Computed values

formula, system, method, result
gaseous HfH3(SH)⁺, "doublet, rearranged, cation of: trihydrido(sulfanyl)hafnium", ωB97X-D3(BJ), Hirshfeld charge on the Hf atom 0.94 e; Hirshfeld spin population on the Hf atom 0.86
gaseous HfI3⁺, "singlet, cation of: hafnium triiodide", ωB97X-D3(BJ), Hirshfeld charge on the Hf atom 0.75 e; Hirshfeld charge on each I atom 0.08 e